Simulation summary

According to PET-MAD-S 1.6 (machine-learned potential), Cu2SnTe3 (Imm2) (+1.6% biaxial strain in the (001) plane, other dimensions held) (remark: without LO-TO splitting) has a maximum zone-center phonon frequency (no LO-TO splitting) of 177 1/cm. At the PET-OMat-S (machine-learned potential) level, tetragonal LuScO2S (No. 99) (remark: without LO-TO splitting) shows a maximum zone-center phonon frequency (no LO-TO splitting) of 578 1/cm. According to DFT-r2SCAN, rhombohedral Sn2Ge2SSe3 (No. 160) (under uniaxial strain of +1.5% in the [11-20] direction, other dimensions fixed) (remark: without LO-TO splitting) has a maximum zone-center phonon frequency (no LO-TO splitting) of 238 1/cm. At the PET-OMat-S (machine-learned potential) level, orthorhombic Ti3Os (No. 71) (remark: without LO-TO splitting) shows a maximum zone-center phonon frequency (no LO-TO splitting) of 272 1/cm. At the PET-OMat-S+D3(BJ) (machine-learned potential) level, trigonal LaAgCdSb2 (No. 156) (external pressure of 4 GPa) (remark: without LO-TO splitting) shows a maximum zone-center phonon frequency (no LO-TO splitting) of 162 1/cm. According to MACE-MPA-0 (machine-learned potential), MgCd4O5 (I-4) (-1.5% uniaxial strain along [001]) (remark: without LO-TO splitting) has a maximum zone-center phonon frequency (no LO-TO splitting) of 477 1/cm. At the DFT-PBEsol level, orthorhombic HfTa3C4 (No. 65) (remark: without LO-TO splitting) shows a maximum zone-center phonon frequency (no LO-TO splitting) of 710 1/cm. According to DFT-HSE06, Ta4Ti2C3 (P31m) (remark: without LO-TO splitting) has a maximum zone-center phonon frequency (no LO-TO splitting) of 704 1/cm. At the DFT-r2SCAN level, monoclinic K2InI5 (No. 5) (remark: without LO-TO splitting) shows a maximum zone-center phonon frequency (no LO-TO splitting) of 173 1/cm. At the PET-MAD-S 1.6 (machine-learned potential) level, hexagonal LaPt4Zn (No. 187) (remark: without LO-TO splitting) shows a maximum zone-center phonon frequency (no LO-TO splitting) of 221 1/cm. At the PET-OMat-S (machine-learned potential) level, HgCu4 (I4/m) (+2% uniaxial strain along [110], other dimensions held) (remark: without LO-TO splitting) shows a maximum zone-center phonon frequency (no LO-TO splitting) of 178 1/cm. At the DFT-r2SCAN level, tetragonal KInTe2 (No. 119) (remark: without LO-TO splitting) shows a maximum zone-center phonon frequency (no LO-TO splitting) of 188 1/cm. At the DFT-PBEsol level, ZnSm2Y (P4mm) (on the lattice of MgSm2Y) (remark: without LO-TO splitting) shows a maximum zone-center phonon frequency (no LO-TO splitting) of 132 1/cm. At the MACE-MPA-0 (machine-learned potential) level, chalcopyrite CdGeP2 (I-42d) (-3% biaxial strain in the (110) plane, other dimensions held) (remark: without LO-TO splitting) shows a maximum zone-center phonon frequency (no LO-TO splitting) of 372 1/cm. According to DFT-r2SCAN, Heusler TiCo2Al (No. 225) (ε_[110] = +2%, uniaxial) (remark: without LO-TO splitting) has a maximum zone-center phonon frequency (no LO-TO splitting) of 354 1/cm. According to DFT-PBEsol, tetragonal AuSn2In (No. 123) (remark: without LO-TO splitting) has a maximum zone-center phonon frequency (no LO-TO splitting) of 129 1/cm. At the PET-OMat-S (machine-learned potential) level, CrCo2Al (Fm-3m) (remark: without LO-TO splitting) shows a maximum zone-center phonon frequency (no LO-TO splitting) of 346 1/cm. At the DFT-r2SCAN level, TiFeCoSi (F-43m) (+1.5% biaxial strain in the (001) plane) (remark: without LO-TO splitting) shows a maximum zone-center phonon frequency (no LO-TO splitting) of 353 1/cm. At the DFT (LDA) level, tetragonal Ba2SeF2 (No. 139) (remark: without LO-TO splitting) shows a maximum zone-center phonon frequency (no LO-TO splitting) of 286 1/cm. At the DFT-PBEsol level, orthorhombic Mg4SSeTe2 (No. 38) (remark: without LO-TO splitting) shows a maximum zone-center phonon frequency (no LO-TO splitting) of 300 1/cm. According to SevenNet-0 (machine-learned potential), tetragonal LaAg2GeSi (No. 107) (+2.4% biaxial strain parallel to (001), zero out-of-plane strain) (remark: without LO-TO splitting) has a maximum zone-center phonon frequency (no LO-TO splitting) of 302 1/cm. At the DFT-PBEsol level, rhombohedral Al3BP4 (No. 160) (remark: without LO-TO splitting) shows a maximum zone-center phonon frequency (no LO-TO splitting) of 704 1/cm. According to DFT-PBEsol, Ba4Y3BiO10 (P1) (remark: without LO-TO splitting) has a maximum zone-center phonon frequency (no LO-TO splitting) of 627 1/cm. According to DFT-PBEsol, hexagonal BaPdSn (No. 194) (remark: without LO-TO splitting) has a maximum zone-center phonon frequency (no LO-TO splitting) of 184 1/cm. According to PET-OMAD-S (machine-learned potential), La3NAs2 (Immm) (remark: without LO-TO splitting) has a maximum zone-center phonon frequency (no LO-TO splitting) of 342 1/cm. According to DFT-r2SCAN, cubic SrHfO3 (Pm-3m) (at 10 GPa) (remark: without LO-TO splitting) has a maximum zone-center phonon frequency (no LO-TO splitting) of 661 1/cm. According to DFT-PBEsol, Cd3HgS2Se2 (R3m) (remark: without LO-TO splitting) has a maximum zone-center phonon frequency (no LO-TO splitting) of 283 1/cm. At the DFT-PBEsol level, orthorhombic Sr3PbTe4 (No. 47) (remark: without LO-TO splitting) shows a maximum zone-center phonon frequency (no LO-TO splitting) of 134 1/cm. At the DFT-PBEsol level, LiYS2 (P-3m1) (remark: without LO-TO splitting) shows a maximum zone-center phonon frequency (no LO-TO splitting) of 378 1/cm. At the DFT-PBEsol level, monoclinic CoNi3Ag2 (No. 10) (constrained to the CoNi3Cu2 lattice) (remark: without LO-TO splitting) shows a maximum zone-center phonon frequency (no LO-TO splitting) of 370 1/cm. According to GFN1-xTB (tight binding), tetragonal Ga5P4Sb (No. 82) (remark: without LO-TO splitting) has a maximum zone-center phonon frequency (no LO-TO splitting) of 337 1/cm. According to SevenNet-l3i5 (machine-learned potential), LaFe2Si2 (I4/mmm) (remark: without LO-TO splitting) has a maximum zone-center phonon frequency (no LO-TO splitting) of 388 1/cm.